First-principles data

PBEsol gives Pb6S5Se [P-3m1, No. 164] a G_VRH of 32.37 GPa, a modulus of elasticity (Hill average) of 81.97 GPa, an elastic stiffness coefficient c11 of 99.51 GPa, an elastic stiffness coefficient c12 of 30.06 GPa and an elastic stiffness coefficient c13 of 45.56 GPa.